Computed values

r2SCAN meta-GGA predicts that the (210) surface of Sc2SnO in Pnma has an adsorption energy of the undissociated NH3 molecule with the r²SCAN meta-GGA of -1.15 eV.
r2SCAN meta-GGA gives CsSe18Zr16 in Pmm2 an enthalpy of formation of -1.55 eV atom⁻¹.
r2SCAN meta-GGA gives Na2BiCu4O8 in P21/c an enthalpy of formation of -1.01 eV atom⁻¹.
r²SCAN+rVV10 predicts that Pb7SnTe8 in Fm-3m has an enthalpy of formation of -0.46 eV atom⁻¹.
r2SCAN meta-GGA gives the (0001) surface of La4Ti3O12 in R-3 an ionization potential (IP) of 5.50 eV.
r2SCAN meta-GGA predicts that BaLaAlTiO6 in P42/mmc has a volume of 11.8 A^3/atom.
r²SCAN+D4 gives LiBiO2(OH)2 in P21/c an enthalpy of formation of -1.26 eV atom⁻¹.
r2SCAN meta-GGA gives MgO3Zr in R-3 a magnetic moment per atom of 0.00 μB per atom.
r2SCAN meta-GGA predicts that Al12O17 in Cmcm has an electronic dielectric permittivity ε_el (r2SCAN meta-GGA) of 3.11.
r2SCAN meta-GGA predicts that Cu4MgP2 in R-3m has a calculated bandgap of 0.00 eV.
r²SCAN+rVV10 gives Br48Ni2Zr25 in R3m (remark: the magnetic order is undecided) a largest local moment of 0.38 μ_B, a net magnetization of 0.01 T and an energy by which FM order is favored over the best competing order of 0.0 meV per magnetic atom.
r2SCAN meta-GGA predicts that Fe5Sn3 in P63/mcm has an enthalpy of formation of 0.29 eV atom⁻¹.
r²SCAN+rVV10 predicts that I6SnV2 in P-31m has an enthalpy of formation of -0.68 eV atom⁻¹.
r2SCAN meta-GGA gives Al3Ga5O14Pd in P1 a rigidity modulus of 113 GPa and an elastic modulus (E) of 290 GPa.
r²SCAN+rVV10 predicts that ordered SiTe0.5Se1.5 in P42nm has a volume of 26.4 A^3/atom.
the study of adsorption in HSE06 (starting from r²SCAN's structures) predicts that a (0001) slab of C3Hf3NaS2Ta in R3m (remark: on one of two sides that nearly tie) has an adsorption energy E_ads of O at the HSE06 level of 1.75 eV.
r²SCAN+rVV10 predicts that a (01-18) slab of C2LaPa in R-3m has a work function φ of 2.41 eV.
r2SCAN meta-GGA gives the (001) surface of TlV4Se6S2 in Cm a γ_surf of 0.09 J m⁻².
r2SCAN meta-GGA gives a (10-1) slab of Pt3W in Cm a γ_surf of 2.45 J m⁻².
r2SCAN meta-GGA gives the (110) surface of CuAl2PN4 in I-4 a γ_surf of 2.78 J m⁻².
r²SCAN+rVV10 gives In2N4NaSb in Pmn21 a magnetic moment per atom of 0.00 μB per atom.
r²SCANh gives Ca8Ge15MoO40 in Pm a calculated energy gap including spin-orbit interaction of 2.15 eV, a ρ of 5.14 g/cm3 and a formation energy ΔE_cp relative to the most competing phases of 22 meV/atom.
r2SCAN meta-GGA predicts that MgMo3Se4 in P1 has a B_0 of 68 GPa.
r2SCAN meta-GGA gives a (100) slab of CGa2Zr6 in P21/c a γ_surf of 1.63 J m⁻².
DD-r²SCANH with spin-orbit coupling predicts that CaMgN4W2 in P-3m1 has an energy by which the lowest direct gap exceeds the band gap with the DD-r2SCANH functional of 0.59 eV.
r2SCAN meta-GGA gives O7TaY3 in Cmcm a ρ of 6.41 g/cm3, a formation energy ΔE_cp relative to the most competing phases of -10 meV/atom and a cohesive energy of 7.37 eV atom⁻¹.
r2SCAN meta-GGA gives FeNi2Zn in I4/mmm a ρ of 8.66 g/cm3, a formation energy ΔE_cp relative to the most competing phases of 12 meV/atom, a cohesive energy of 4.01 eV atom⁻¹ and an electronic DOS g(E_F) of 0.30 per eV per atom.
HSE06 hybrid DFT predicts that wurtzite-derived N2TiZn has a calculated bandgap of 3.60 eV.
r2SCAN meta-GGA predicts that N2NaRe in P21/m has a volume of 10.7 A^3/atom.
r2SCAN meta-GGA gives a neutral vacant Ba site in As3BaIr in I4mm a change in net magnetic moment per vacancy of 0.00 μ_B.
r2SCAN meta-GGA predicts that Ga2LiRh4Sc in R-3m has a rigidity modulus of 76 GPa and an elastic modulus (E) of 199 GPa.
r²SCAN, from the elastic constants gives CsK6Lu7Hf5O24 in C2/m a v_L (polycrystal) of 3.89 km/s, a shear-wave speed in the polycrystal of 2.13 km/s and a Θ_D (elastic) of 202 K.